Simulation summary

non-crystalline In-Zn oxide of metal composition In:Zn = 1:5, O atom (bonded to 1 In and 3 Zn at 2.02 to 2.09 Å), defect-free, quenched sample 5
functional: HSE06 on r2SCAN geometries
remark: such values missed their lab check; a learned potential made the glass
¹⁷O C_Q: -3.16 MHz

non-crystalline Ga-Zn oxide of metal composition Ga:Zn = 1:5, O atom (bonded to 1 Ga and 2 Zn; to 2 Ga and 2 Zn without the defect; 2.33 Å from the defect) at an O vacancy holding one H (charge -1; as H on metal; the missing O was bonded to 1 Ga and 3 Zn; nearest metals Ga at 1.6 Å, Zn at 1.7 Å, Zn at 2.1 Å, Zn at 2.2 Å and Zn at 3.0 Å)
functional: r2SCAN
remark: such values missed their lab check; a learned potential made the glass; it may ionize in a larger cell; metals trap two of the electrons, and in HSE06 such forms are almost never as stable as charge +1
¹⁷O C_Q: 3.10 MHz
EFG asymmetry parameter η: 0.86

amorphous Ga-Zn oxide (Ga:Zn = 1:1), O atom (bonded to 2 Ga and 1 Zn at 1.83 to 1.91 Å), defect-free, quenched sample 7
functional: r2SCAN
remark: such values missed their lab check; a learned potential made the glass
¹⁷O C_Q: 5.90 MHz
EFG asymmetry parameter η: 0.41

amorphous In-Ga-Zn oxide (In:Ga:Zn = 1:3:6), O atom (bonded to 1 Ga and 2 Zn; 3.78 Å from the defect) at interstitial H (charge +1; as a hydroxyl; nearest metals Zn at 2.5 Å, Ga at 2.7 Å, In at 2.8 Å, Zn at 3.0 Å and Zn at 3.1 Å)
functional: LAK on r2SCAN geometries
remark: such values missed their lab check; a learned potential made the glass
¹⁷O C_Q: 4.75 MHz